First-principles data

| formula | case | functional | remark | enthalpy at 298 K relative to the separated reactants [kJ/mol] |
|---|---|---|---|---|
| an intermediate of the gas-phase ligand exchange VOCl3 + Al(N(CH3)2)3 → VO(N(CH3)2)Cl2 + Al(N(CH3)2)2Cl | singlet, with both the old and the new bonds | r²SCAN-D4//ωB97X-D3(BJ) | not checked against measurements | -126.6 |